DFT results

When C13H15F5OZn (space group P-1, triclinic) is calculated with r2SCAN+rVV10, the average partial charge on zinc by Bader partitioning is 1.14 e, the average partial charge on hydrogen by Bader partitioning is 0.00 e, the average partial charge on carbon by Bader partitioning is 0.26 e, the average partial charge on oxygen by Bader partitioning is -1.21 e and the average partial charge on fluorine by Bader partitioning is -0.68 e. When Ti3Mo2Pd (space group P4/mmm) is calculated with r2SCAN, the width of the hyperbolic frequency range is 0.00 eV and the average interband ε₂ between 800 and 2500 nm is 58. We ran r2SCAN+rVV10 on CsK2CeBr8 (space group P2/m) and found that its unscreened intraband plasma energy is 2.06 eV, its lowest principal unscreened plasma frequency is 0.00 eV, its lowest volume plasmon energy E_p is 1.63 eV, its interband absorption edge is 1.74 eV, its optical transparency window width ΔE above the plasmon is 0.10 eV and its solar absorptance α_s (opaque) is 77 %. We ran r2SCAN on CsRbCdGe (space group Amm2, orthorhombic) and found that its Rb quadrupolar coupling constant C_Q (absolute value) is 7.99 MHz, its highest nuclear quadrupole resonance frequency of rubidium is 4.00 MHz, its EFG tensor eigenvalue V_zz for Cd is -26.2 ×10²¹ V/m² and its asymmetry parameter of the electric field gradient at Cd is 0.27. When CsMgMnCl6 (space group C2) is calculated with r2SCAN+U+rVV10 shifted to the HSE06 gap, the calculated blueshift of the absorption onset from the bandgap is 0.06 eV, the direct optical absorption onset E_onset at 10 μm⁻¹ is 2.67 eV, the α_dir(589 nm) is 0.82 per μm and the photovoltaic efficiency limit of a 0.5 μm film from direct optical transitions is 13.2 %. We ran r2SCAN on Pd3GeAs (space group Pmc21, orthorhombic) and found that its cell volume per atom is 17.7 Å^3/atom. When Rb3Na2PbF9 (space group P-3m1, trigonal) is calculated with r2SCAN shifted to the HSE06 gap, the refractive index perpendicular to the c axis at 589 nm is 1.47 and the n_c(589 nm) is 1.49. We ran r2SCAN+U on HoCu3Fe4O12 (space group Im-3) and found that its EFG tensor eigenvalue V_zz for Ho is 0.00 ×10²¹ V/m², its EFG tensor eigenvalue V_zz for Cu is -12.8 ×10²¹ V/m², its asymmetry parameter of the electric field gradient at Cu is 0.33, its Cu quadrupolar coupling constant C_Q (absolute value) is 68.2 MHz, its highest nuclear quadrupole resonance frequency of copper is 34.7 MHz and its EFG tensor eigenvalue V_zz for Fe is -1.08 ×10²¹ V/m². When C16H18BrNO2 (space group P21, monoclinic) is calculated with r2SCAN+rVV10, the H–N nearest-neighbor distance is 1.04 Å, the C–H nearest-neighbor distance is 1.08 Å, the C–O nearest-neighbor distance is 1.25 Å, the nearest-neighbour C–C distance is 1.39 Å and the C–Br nearest-neighbor distance is 1.91 Å. We ran HSE06 on Au5Sn4Sb (space group R-3m, rhombohedral) and found that its calculated band-gap energy is 0.00 eV. We ran r2SCAN+rVV10 on PHS2 (space group Pna21) and found that its calculated band-gap energy is 2.73 eV. We ran r2SCAN on CuNbO3F (space group P-1) and found that its dE_g/dP is -5.8 meV/GPa, its calculated V(dE_g/dV) is 0.40 eV, its calculated change in the smallest direct energy gap per unit volumetric strain is 0.40 eV, its logarithmic volume derivative of the magnetic moment is 0.03 and its incompressibility K is 68.2 GPa. We ran r2SCAN on SrPdSn2 (space group Cmcm, orthorhombic) and found that its shear modulus μ is 21.9 GPa, its Young's modulus E is 58.1 GPa, its transverse contraction ratio is 0.32, its theoretical density is 7.03 g/cc, its incompressibility K is 51.2 GPa and its universal anisotropic index is 1.4. We ran r2SCAN on Rb2PuTa2O7 (space group I4/mmm) and found that its N(E_F) with SOC is 0.35 per eV per atom. We ran r2SCAN on MgHfPdAg (space group F-43m) and found that its volume-normalized absorption cross section of a small nanosphere in water (400–700 nm) is 25 μm²/μm³ and its volume-normalized absorption cross section of a small nanosphere in water (700–1350 nm) is 6.9 μm²/μm³. We ran r2SCAN+rVV10 on Sb-121 Mossbauer data on BaSbTe3 (space group P212121, orthorhombic) and found that its average Mössbauer isomer shift (IS) referenced to InSb is -5.63 mm/s. We ran r2SCAN on NiIrZnIn (space group F-43m, cubic) and found that its N(E_F) with SOC is 0.43 per eV per atom. When Ba(PF6)F (space group P-1, triclinic) is calculated with r2SCAN, the effective electron mass along a direction 19° from [010] is 0.51 m_e, the effective mass of electrons at an angle of 17° to [1−1−1] is 0.68 m_e and the effective mass of electrons at an angle of 28° to [111] is 0.73 m_e. We ran r2SCAN+rVV10 on 1T-ZrSe2 (space group P-3m1, trigonal) and found that its hole effective mass in the ab plane is 1.9 m_e and its hole mass parallel to the c-axis is 0.22 m_e. We ran r2SCAN+rVV10 on Ag3SbCl8 (space group C222, orthorhombic) and found that its energy separation between the two highest valence bands is 0.29 eV. We ran HSE06 on BaTiSe2S (space group P4/mmm, tetragonal) and found that its calculated lowest direct bandgap is 0.39 eV and its calculated electronic band gap E_g with SOC included is 0.00 eV. When Ca2Pd6InB (space group C2/m, monoclinic) is calculated with r2SCAN, the unscreened intraband plasma energy is 4.02 eV, the lowest principal unscreened plasma frequency is 3.54 eV, the lowest volume plasmon energy E_p is 9.95 eV, the quasi-static Q_LSPR (−ε_1/ε_2) at 633 nm is 0.10, the solar absorptance α_s (opaque) is 42 % and the VLT (10 nm film) is 26 %. We ran r2SCAN on Sr6Bi2Ga12O27 (space group R3, rhombohedral) and found that its B_0 is 82 GPa. We ran r2SCAN on BaMgGa2 (space group Pnma, orthorhombic) and found that its mean Ba Bader volume is 29.6 Å³, its mean Mg Bader volume is 10.3 Å³ and its mean Ga Bader volume is 34.5 Å³.